{"compound": "β-Si3N4", "system": "Mg_{Si}, charge 0, spin 1, about Cs symmetry, nucleus: N with 2 Si at 1.73 to 1.74 Å and 1 Mg at 1.98 Å, with the most spin", "method": "r2SCAN on HSE06 geometries", "¹⁴N nuclear quadrupole coupling constant [MHz]": 4.42, "atomic spin population (Voronoi partitioning) [electrons]": 0.677}
{"compound": "clean ruthenium (0001) surface", "system": "inhibitor layer of butyltrihydroxysilane (bound by Si(nBu)(OH)3 → SiC4H11O3* + ½ H2), 1.57 nm² supercell", "method": "r2SCAN+rVV10", "remark": "this method missed its lab check on layers' densities and losses", "saturation packing density, limited by available sites or by a loss of over 1.3 eV in energy gain relative to the first molecule [molecules per nm²]": 5.1}
{"compound": "YPtP (yttrium platinum phosphide)", "space_group": "P-6m2", "system": "r2SCAN-relaxed structure", "method": "LAK + Boltzmann transport with a constant mean free path", "remark": "not checked against measurements", "transverse ordinary magnetoresistance Δρ/ρ0 (three-axis mean, B × mean free path = 100 T·nm) [%]": 0.24, "transverse ordinary magnetoresistance Δρ/ρ0 (three-axis mean, B × mean free path = 1000 T·nm) [%]": 13, "three-axis-averaged longitudinal orbital magnetoresistance at Bλ = 100 T·nm [%]": 0.039, "three-axis-averaged longitudinal orbital magnetoresistance at Bλ = 1000 T·nm [%]": 2.3}
{"compound": "gas-phase dissociative electron attachment e⁻ + Al(OiPr) → Al⁻ + OiPr", "method": "B2GP-PLYP-D3(BJ)//ωB97X-D3(BJ)", "remark": "not checked against measurements", "thermodynamic threshold energy at 0 K [eV]": 4.83}
{"compound": "gaseous GaMeEt", "system": "name: ethyl(methyl)gallium", "method": "ωB97M-V//ωB97X-D3(BJ)", "Ga(4p) character of the attached electron's orbital at the anion's equilibrium geometry [%]": 36, "Ga(4s) character of the attached electron's orbital at the anion's equilibrium geometry [%]": 28, "C(2p) character of the attached electron's orbital at the anion's equilibrium geometry [%]": 17, "H(1s) character of the attached electron's orbital at the anion's equilibrium geometry [%]": 6, "C(2s) character of the attached electron's orbital at the anion's equilibrium geometry [%]": 4, "share of the attached electron's orbital in the relaxed anion not accounted for by the isolated atoms' occupied shells [%]": 8}
{"compound": "H/Rh(111) (fcc Rh) at 8.0 H atoms/nm² after random deposition and annealing", "system": "averaged over 2 configurations, surface cell area 100 Å²", "method": "r²SCAN", "remark": "not checked against measurements", "k∥-conserving fraction of electron reflection": 0.77, "electron band-switching probability on reflection": 0.38}
{"compound": "wurtzite ZnO", "space_group": "P63mc", "system": "N on O's site next to interstitial Zn, charge +2, spin 1/2, about C1 symmetry, nucleus: N with 5 Zn at 1.97 to 2.20 Å, part of the defect and with the most spin", "method": "HSE06", "isotropic ¹⁴N hfcc [MHz]": 23.4, "¹⁴N anisotropic hyperfine constant b (A∥ = a + 2b) [MHz]": 33.4, "¹⁴N nuclear quadrupole coupling constant [MHz]": 4.89, "quadrupole asymmetry parameter": 0.10, "atomic spin population (Voronoi partitioning) [electrons]": 0.730, "PAW-sphere s spin population of the atom [electrons]": 0.018}
{"compound": "exchange reaction HfF4(g) + Al(C2H5)3(g) → Hf(C2H5)F3(g) + Al(C2H5)2F(g)", "method": "ωB97X-D3(BJ)", "change in entropy from reactants to products at 298 K and 1 bar [J/(mol K)]": 33.0, "change in zero-point energy on reaction [kJ/mol]": -0.1}
{"compound": "TiC (titanium carbide)", "space_group": "Fm-3m", "system": "Ru_{C}, element-rich limits at μi = μi(pure element) or where a vacancy formation energy reaches zero, other compounds neglected", "method": "optB86b-vdW on r2SCAN geometries", "remark": "not checked against measurements", "Ru impurity formation energy in the Ti-rich limit, referenced to bulk Ru [eV]": 5.12, "Ru impurity formation energy in the C-rich limit, referenced to bulk Ru [eV]": 5.98}
{"compound": "Nb", "space_group": "Im-3m", "system": "free-standing 0.5 nm thick (100) film, 3 atomic layers, 300 K, current along [001]", "method": "r²SCAN", "remark": "not checked against measurements", "ballistic conductance per unit width G/W [G₀/nm]": 7.37, "ballistic conductance normalised to cross-sectional area [×10¹⁵ S/m²]": 1.15, "(G_bal/A)/(G_bal/A)_bulk": 0.601, "σ/σ_bulk in the constant relaxation time approximation with τ = τ_bulk": 0.584}
{"compound": "gas-phase electron–GeHF2 collision process yielding the GeF2⁺ fragment ion, a neutral H atom and 2 free electrons", "method": "B2GP-PLYP-D3(BJ)//ωB97X-D3(BJ)", "remark": "not checked against measurements", "thermodynamic threshold energy at 0 K [eV]": 12.47}
{"compound": "Sb in place of one Co atom 0.9 Å below the Co/Si-terminated CoSi(100) surface", "system": "Sb relaxes off the site", "method": "RPBE on rescaled rev-vdW-DF2 geometries", "remark": "the same calculation in rev-vdW-DF2 missed its lab check on pure metals; reference state: metastable, as a structure with a displaced host atom lies over 1 eV lower", "energy change on moving the impurity to this site from an equivalent site 4.3 Å below the surface [eV]": -5.23}
{"compound": "stepped 4H-SiC(000-1) surface with bilayer steps, H-terminated except at the reaction site", "system": "reaction H(g) + CH3* → CH2* + H2(g) (abstraction by a radical) at a surface Si atom at a step's edge, Si-H at a neighbouring site, 2.62 nm² periodic surface cell", "method": "RPBE//r2SCAN+rVV10", "remark": "not checked against measurements", "precursor-state adsorption energy before reaction (negative = bound) [eV]": 0.09, "reaction energy ΔE, separated reactants → separated products [eV]": -0.30, "reaction energy from separated reactants to adsorbed products, before desorption [eV]": -0.29, "desorption energy of the gas-phase product [eV]": -0.01}
{"compound": "H2PO4⁻-mediated hydrolysis of the Si–O linkage in the SiO2 model compound Si(OH)3-OSi(OH)3 under aqueous conditions", "system": "microsolvated by 3 extra waters, 1 mol/L etchant, associative route, not the most favorable path found", "method": "ωB97M-V/C-PCM//B3LYP-D4", "remark": "this method missed its lab check", "maximum Gibbs energy rise from the reactants or any minimum to a later transition state at 25 °C [kJ/mol]": 73.9}
{"compound": "gaseous IrCp(PF3)⁻", "system": "doublet, anion of: (cyclopentadienyl)(trifluorophosphine)iridium", "method": "ωB97X-D3(BJ)", "stockholder (Hirshfeld) charge on Ir [e]": -0.19, "charge on the Cp moiety from Hirshfeld population analysis [e]": -0.41, "Hirshfeld charge on the PF3 ligand [e]": -0.39, "Hirshfeld spin population ρ_spin(Ir)": 0.73, "Hirshfeld spin population of the cyclopentadienyl (Cp) group": 0.16, "Hirshfeld spin population on the trifluorophosphine ligand": 0.12}
{"compound": "entrance complex for the WOF3 + HF abstraction channel of the gas-phase H + WOF4 reaction", "system": "in the doublet electronic state", "method": "r2SCAN-D4//ωB97X-D3(BJ)", "remark": "not checked against measurements; strong spin-orbit coupling is left out", "relative enthalpy ΔH at 298 K (isolated reactants taken as zero) [kJ/mol]": 0.6}
{"compound": "gas-phase reaction NH3 + Si(CH3)(OSiH3)3 → CH4 + Si(NH2)(OSiH3)3", "system": "second reactant: a molecular model of a methyl; surface modeled: a low-k organosilicate", "method": "PW6B95-D3(BJ)//ωB97X-D3(BJ)", "remark": "not checked against measurements", "enthalpy of reaction at 298 K [kJ/mol]": -61.5}
{"compound": "the gas-phase reaction SiH2I2 + H2O → SiH2I(OH) + HI", "method": "ωB97M-V//PBE0-D3(BJ)", "reaction enthalpy at 298 K [kJ/mol]": -20.5, "reaction free energy at 298 K and 1 bar [kJ/mol]": -23, "reaction free energy at 500 K and 1 bar [kJ/mol]": -25, "reaction free energy at 700 K and 1 bar [kJ/mol]": -28}
{"compound": "gas-phase reaction Ir(EtCp)(C2H4)2 + NH3 → Ir(NH2)(C2H4)2 + EtCpH", "method": "ωB97M(2)//PBE0-D3(BJ)", "remark": "not checked against measurements", "reaction enthalpy at 298 K [kJ/mol]": 252.6}
{"compound": "Si28B24N54C8H10 model of amorphous SiBCN with 8 at.% hydrogen", "system": "one Ne atom, static structure, most stable location in one simulation box, center-to-nearest-atom distance in undisturbed glass: 2.57 Å, shortest contact: Ne···H 2.58 Å", "method": "r2SCAN+rVV10", "remark": "the glass is a bond-switching model", "Bader topological charge of Ne [e]": -0.03, "largest single-atom displacement of the glass network [Å]": 0.01, "strain energy stored in the glass [eV]": 0.00}
{"compound": "gas-phase dissociation Fe(chd)(CO)2 → Fe(chd)(CO) + CO", "system": "chd: 1,3-cyclohexadiene", "method": "ωB97M-V//ωB97X-D3(BJ)", "remark": "not checked against measurements; a ground state's spin is unsure; spin-contaminated", "bond dissociation energy (BDE) at 0 K [eV]": 1.04}
{"compound": "amorphous In-Ga-Zn oxide (In:Ga:Zn = 4:1:1)", "system": "O atom (bonded to 3 In and 1 Zn; 3.18 Å from the defect) at interstitial H (charge -1; as a hydroxyl; nearest metals Zn at 2.5 Å, In at 2.8 Å, In at 2.8 Å, Ga at 3.0 Å and Ga at 3.1 Å)", "method": "HSE06 on r2SCAN geometries", "remark": "such values missed their lab check; a learned potential made the glass; it may ionize in a larger cell; metals trap two of the electrons, and in HSE06 such forms are almost never as stable as charge +1", "nuclear quadrupole coupling constant C_Q of ¹⁷O [MHz]": -1.89}
{"compound": "amorphous In-Ga-Zn oxide (In:Ga:Zn = 2:1:1)", "system": "O vacancy (charge +1; the missing O was bonded to 2 In and 2 Zn; nearest metals Zn at 1.9 Å, Zn at 2.0 Å, In at 2.4 Å, In at 2.5 Å and Ga at 3.3 Å)", "method": "HSE06 on r2SCAN geometries", "remark": "not checked against measurements; a learned potential made the glass; it may ionize in a larger cell; this form is never the stable one in HSE06", "rms width of the whole ESR spectrum from In, Ga and H hyperfine coupling [mT]": 64.7, "square root of the second central moment of the full EPR spectrum due to In, Ga and H hyperfine interactions without the nucleus contributing most [mT]": 36.6, "spin participation ratio (as a fraction of a cell of about 170 atoms)": 0.077}
{"compound": "WSi2 (tungsten silicide)", "space_group": "I4/mmm", "system": "freestanding (110) thin film (t = 0.68 nm), 3 monolayers", "method": "RPBE on rescaled r2SCAN geometries", "remark": "this method missed its lab check on elements' work functions", "work function [eV]": 4.19}
{"compound": "wurtzite GaN doped with 16.7% Sc on the cation sites", "system": "(0001) growth plane, +1% biaxial strain, one quasi-random Ga40Sc8N48 simulation cell, free of domain walls", "method": "r2SCAN+rVV10", "remark": "not checked against measurements", "piezoelectric coefficient e33 [C/m2]": 1.44, "piezoelectric coefficient e31 [C/m2]": -0.43, "piezoelectric coefficient e15 [C/m2]": -0.23, "piezoelectric modulus e31,f of a laterally clamped film [C/m2]": -0.98}
{"compound": "a 3-layer stack of BN in Ab Bc Ab stacking", "system": "sites lettered from the bottom, anions in capitals, doped by two symmetric gates, carriers at 300 K, atoms held fixed", "method": "LDA", "remark": "not checked against measurements", "fraction of carriers in layer 1 from the bottom at a hole density of 0.3×10¹³ cm⁻²": 0.46, "fraction of carriers in layer 2 from the bottom at a hole density of 0.3×10¹³ cm⁻²": 0.08, "fraction of carriers in layer 3 from the bottom at a hole density of 0.3×10¹³ cm⁻²": 0.46}
{"compound": "one Cd atom on free-standing monolayer 1H-WS2 with one S vacancy in the upper face", "system": "where it lands from above, in a periodic sheet of 80 atoms", "method": "HSE06+rVV10 on r2SCAN+rVV10 geometries", "highest occupied level relative to vacuum on the atom side [eV]": -5.32, "LUMO energy relative to the vacuum level on the atom's side [eV]": -4.39}
{"compound": "CH3C* dissociation to CH2C* + H* on the RhAl(110) surface exposing both Al and Rh", "method": "harmonic transition-state theory on optB88-vdW//rev-vdW-DF2", "remark": "the same calculation in rev-vdW-DF2 missed its lab check on barriers", "log10(kf/s⁻¹) at 200 °C": 6.1, "log10(kf/s⁻¹) at 300 °C": 7.1, "log10(kf/s⁻¹) at 400 °C": 7.8, "log10 of the reverse rate constant in s⁻¹ at 300 °C, per site at unit coverages": 6.9}
{"compound": "reaction CNH2* → NH2* + C* on Si-terminated HfSi(210) (axes b < c < a)", "method": "harmonic transition-state theory on rev-vdW-DF2", "remark": "this method missed its lab check on barriers", "log10(kf/s⁻¹) at 200 °C": -0.9, "log10(kf/s⁻¹) at 300 °C": 1.8, "log10(kf/s⁻¹) at 400 °C": 3.7}
{"compound": "amorphous SiO2 with a surface OH density of 4.1 nm⁻²", "system": "surface O atom (bonded to H and Si, and to Hf of the adsorbate; 0.3 Å below the adsorbate-free surface's top heavy atom) beside the adsorbed product of the step O-H* + O-Hf(OMe)3* → (O)2Hf(OMe)2* + MeOH (earlier: Hf(OMe)4 monomer binds at O-H and loses OMe as MeOH), 0.69 nm⁻² coverage", "method": "r2SCAN ΔSCF on r2SCAN+rVV10 geometries", "remark": "its lab check passed, but had no case like this; one small patch, and a learned potential made the glass; the surface is metastable, as it has a lower form; the product may have lower forms", "EB(O 1s) (adsorbate-free surface E_vac = 0, calibrated to one experimental line) [eV]": 539.95, "O 1s core-level shift with respect to the substrate line [eV]": 1.75, "initial-state contribution to the O 1s core-level shift relative to the substrate peak [eV]": 1.41, "relaxation contribution to the O 1s chemical shift with respect to the substrate peak [eV]": 0.34}
{"compound": "the gas-phase reaction Ir(EtCp)(CO)2 → Ir(EtCp)(CO) + CO", "method": "optB88-vdW//PBE0-D3(BJ)", "remark": "not checked against measurements; a ground state's spin is unsure", "reaction enthalpy at 298 K [kJ/mol]": 291.3}
{"compound": "intermetallic Mg2Pb", "space_group": "Pnma", "system": "geometry optimized at the r²SCAN level, axis convention b < a < c", "method": "HSE06 + Boltzmann transport with a constant relaxation time", "remark": "the same calculation in r2SCAN missed its lab check on Hall coefficients for a constant mean free path; a component's sign depends on the scattering that is assumed", "low-field Hall coefficient R0 for H ∥ a at T = 295 K [×10⁻¹⁰ m³/C]": -3.81, "ordinary low-field Hall coefficient RH for B ∥ b at 295 K (negative for electrons) [×10⁻¹⁰ m³/C]": -19.7, "low-field ordinary Hall coefficient RH at 295 K for B ∥ c [×10⁻¹⁰ m³/C]": -5.95, "295 K ordinary Hall coeff. (low field, avg. over directions, − for electrons, + for holes) [×10⁻¹⁰ m³/C]": -9.83}